First-principles data

CaHfAu2 (P4/mmm, tetragonal); r2SCAN; total DOS at the Fermi energy calculated with SOC: 0.60 per eV per atom
Sc3Co2Ga (P4/mmm, tetragonal); r2SCAN; atomic volume: 17 A^3/atom
TiNb4V (P-1, triclinic); r2SCAN; size of the V NMR quadrupolar coupling C_Q: 0.813 MHz; max. NQR freq. (V): 0.173 MHz
HgCdRe2O8 (C2/m, monoclinic); HSE06; calculated VBM–CBM gap: 3.6 eV
BaRhIn4 (Pmma, orthorhombic); r2SCAN; 400–700 nm absorption cross section per volume of a sphere in water in the small-particle limit: 16 μm²/μm³; 700–1350 nm absorption cross section per volume of a sphere in water in the small-particle limit: 3.9 μm²/μm³
LiPbBiCl6 (P-31c, trigonal); r2SCAN + SOC; SOC-corrected r2SCAN band gap: 2.28 eV
C20H12N6O2 (P21/c); r2SCAN+rVV10; conduction-band effective mass at 5° from the a axis: 1.6 m0; effective electron mass in the b direction: 13 m0; electron effective mass at 5° from the normal to the ab plane: 21 m0
Ta3Mo2Fe (P4/mmm, tetragonal); r2SCAN; elastic stiffness C11: 376 GPa; elastic stiffness C12: 145 GPa; elastic stiffness C13: 148 GPa; elastic stiffness C33: 392 GPa; elastic stiffness C44: 62.1 GPa; elastic stiffness C66: 71.7 GPa
Cs2RbInBi2 (Ibam, orthorhombic); r2SCAN+rVV10; hole effective mass along the a axis: 0.73 m0; hole mass parallel to the c-axis: 1.2 m0; hole eff. mass (b direction): 3.4 m0
Na3Sc3ZrS8 (R-3m, rhombohedral); r2SCAN + SOC; SOC-corrected r2SCAN band gap: 1.76 eV
CaLa3 (R-3m, rhombohedral); r2SCAN; NN La–La separation: 3.73 Å; NN Ca–Ca separation: 3.80 Å
YV2B6 (P6/mmm, hexagonal); r2SCAN; interband imaginary permittivity ε″ at 0.5 eV: 26; interband imaginary permittivity ε″ at 0.75 eV: 25; interband imaginary permittivity ε″ at 1 eV: 19; interband imaginary permittivity ε″ at 1.25 eV: 24; interband imaginary permittivity ε″ at 1.5 eV: 22; interband imaginary permittivity ε″ at 2 eV: 20
La6Ag3Au (P21/m, monoclinic); r2SCAN; number of electrons in occupied 5d states per Au atom: 9.5; normalized first moment of the occupied Au 5d projected density of states about E_F: -4.93 eV
Ce3ZnAlS7 (P63, hexagonal); r2SCAN; opposite-spin valence band edge below the VBM: 1.27 eV; onset of opposite-spin states above the bottom of the conduction band: 0.55 eV
Sc2CuGa3 (Fmmm, orthorhombic); r2SCAN; atomic volume: 17 A^3/atom
HfZr3Sb4 (P3m1, trigonal); r2SCAN; electric field gradient V_zz at Hf: -9.25 ×10²¹ V/m²; EFG asymmetry (Hf): 0.00; size of the Hf NMR quadrupolar coupling C_Q: 754 MHz; max. NQR freq. (Hf): 161 MHz
LaPd6Ge4 (P-6m2, hexagonal); r2SCAN; plasma frequency: 3.40 eV; v_F,rms: 3.84 ×10⁵ m/s; λ × ρ_0: 18.5 ×10⁻¹⁶ Ω m²; minimum unscreened plasma frequency: 3.15 eV; maximum plasma energy ħω_p: 3.86 eV; resistivity–mean free path product along the best axis: 13.6 ×10⁻¹⁶ Ω m²
Sc2MgZrN (P4/mmm, tetragonal); r2SCAN; unscreened plasma energy of the conduction electrons: 3.07 eV; minimum unscreened plasma energy over polarizations: 2.70 eV; energy of the lowest plasmon mode: 7.72 eV; solar-weighted absorptance of an optically thick sample: 51 %; T_lum (film thickness 10 nm): 28 %; hyperbolic bandwidth: 0.00 eV
Ce2ReN3 (Immm, orthorhombic); r2SCAN; shortest Re–N distance: 1.92 Å; shortest Ce–N distance: 2.33 Å
CaLaIrGe2 (C2/m, monoclinic); r2SCAN; calculated E_gap with SO coupling: 0.00 eV
Na3Ta3WN8 (R-3m, rhombohedral); r2SCAN; calculated VBM–CBM gap: 1.3 eV
Ra2TaMoO6 (Fm-3m, cubic); r2SCAN+U; magnetic moment: 0.0 μB/atom
Ho5Ir2 (C2/c); r2SCAN; shear modulus: 25.4 GPa; modulus of elasticity: 68.5 GPa; Poisson's ratio σ: 0.35; mass per unit volume: 11.3 g/cm^3; bulk modulus (K): 75.4 GPa; universal anisotropy index A^U: 0.69
Fr3PaSe8 (I-42m); r2SCAN+rVV10; E_form: -1.1 eV atom⁻¹